DFT results

| Crystal | System | Theory | Remark | BDE at 0 K [eV] |
|---|---|---|---|---|
| gas-phase dissociation HfCl4(NHMe2) → HfCl4 + HNMe2 | - | ωB97M-V//ωB97X-D3(BJ) | not checked against measurements | 1.15 |
| gas-phase dissociation Al(SiMe3)Cl2 → AlCl2 + SiMe3 | - | CCSD(T)//ωB97X-D3(BJ) | not checked against measurements | 3.13 |
| dissociation of NHF2 into NF2 and H in the gas phase | - | B2GP-PLYP-D3(BJ)//ωB97X-D3(BJ) | not checked against measurements | 3.00 |
| gas-phase dissociation MoO(acac)2 → MoO(acac) + acac | acac: acetylacetonato | B2GP-PLYP-D3(BJ)//ωB97X-D3(BJ) | not checked against measurements; a ground state's spin is unsure | 4.51 |
| GaI$_{2}$ → GaI + I (gas phase) | - | B2GP-PLYP-D3(BJ)//ωB97X-D3(BJ) | not checked against measurements | 1.10 |
| gas-phase dissociation BCl2(Me-amd) → BCl(Me-amd) + Cl | Me-amd: N,N'-dimethylacetamidinato | B2GP-PLYP-D3(BJ)//ωB97X-D3(BJ) | not checked against measurements | 4.42 |
| gas-phase dissociation tBuCHO → (CH3)2CCHO + CH3 | parent molecule: 2,2-dimethylpropanal | B2GP-PLYP-D3(BJ)//ωB97X-D3(BJ) | not checked against measurements | 3.10 |
| the gas-phase dissociation Ir(Me-amd)(CO) → Ir(CO) + Me-amd | Me-amd: N,N'-dimethylacetamidinato | B2GP-PLYP-D3(BJ)//ωB97X-D3(BJ) | not checked against measurements | 3.77 |